Within harmonic transition-state theory on rev-vdW-DF2, breakdown of CH₃C already adsorbed on molybdenum (110) into CH₃* and adsorbed C (remark: this method missed its lab check on barriers) is found to have a log10 of the forward rate constant in s⁻¹ (200 °C) of -2.1, a log10 of the forward rate constant in s⁻¹ (300 °C) of 0.4, a log10 of the forward rate constant in s⁻¹ (400 °C) of 2.2 and a log10 of the backward rate constant in s⁻¹ (300 °C, per site at unit coverages) of -0.2.

Within harmonic transition-state theory on RPBE//rev-vdW-DF2, CHNH* → CNH* + H* on Ru(101̄5) is found to have a log10 of the forward rate constant in s⁻¹ (200 °C) of 12.7, a log10 of the forward rate constant in s⁻¹ (300 °C) of 12.8, a log10 of the forward rate constant in s⁻¹ (400 °C) of 12.9 and a log10 of the backward rate constant in s⁻¹ (300 °C, per site at unit coverages) of 6.3.

Within harmonic transition-state theory on rev-vdW-DF2, the reaction Ir(MeCp)(cod)* + O* → Ir(cod)* + cyclo[C(CH3)(O)CHCHCHCH]* on Ir(211) (cod: 1,5-cyclooctadiene) (remark: this method missed its lab check on barriers; the saddle is only one stage's, and another may be higher; a much lower path may exist; DFT didn't follow the whole path) is found to have a log10 of the forward rate constant in s⁻¹ (200 °C, per site at unit coverages) of -18.0, a log10 of the forward rate constant in s⁻¹ (300 °C, per site at unit coverages) of -12.6, a log10 of the forward rate constant in s⁻¹ (400 °C, per site at unit coverages) of -8.9 and a log10 of the backward rate constant in s⁻¹ (300 °C, per site at unit coverages) of -18.6.

the elementary step cyclo[CCH₂CH₂CHCHCH₂CH₂CH]* → cyclo[CCH₂CH₂CHCHCHCH₂CH]* + H* on the Rh(211) surface was studied in harmonic transition-state theory on optB88-vdW//rev-vdW-DF2 (remark: the same calculation in rev-vdW-DF2 missed its lab check on barriers), where its log10 of the forward rate constant in s⁻¹ (200 °C) equals 8.8, its log10 of the forward rate constant in s⁻¹ (300 °C) equals 9.5, its log10 of the forward rate constant in s⁻¹ (400 °C) equals 10.0 and its log10 of the backward rate constant in s⁻¹ (300 °C, per site at unit coverages) equals 6.0.